crystal  functional  first trap level above E$_{v}$ [eV]  last defect level's depth below E$_{c}$ [eV]
Se–Ga pair in 8-µm-thick silicon with a doping concentration of 3×10¹⁴ cm⁻³  PBE plus HSE06's difference at one k-point, with HSE06 band edges  0.905  0.249
oxygen in a 4-micron silicon layer with a doping density of 5×10^14 cm^-3  PBE plus HSE06's difference at one k-point, with HSE06 band edges  0.838  0.317